| formula | space group | functional | result |
|---|---|---|---|
| Y3Pd2 | R-3, No. 148 | r2SCAN meta-GGA | crystallographic density D_x 6.49 g/cc; formation energy with respect to competing phases 13 meV per atom; cohesion energy 4.84 eV per atom; total DOS at the Fermi energy 1.03 per eV per atom |
| KAgNi2F6 | P4/mmm, No. 123 | r2SCAN+U | crystallographic density D_x 4.99 g/cc; formation energy with respect to competing phases 11 meV per atom |